DFT results

Crystal; Symmetry; Theory; Superconducting temperature by anisotropic Eliashberg theory [K]
cubic LiZrOsSn; F-43m; anisotropic Eliashberg theory in PBEsol; 4.6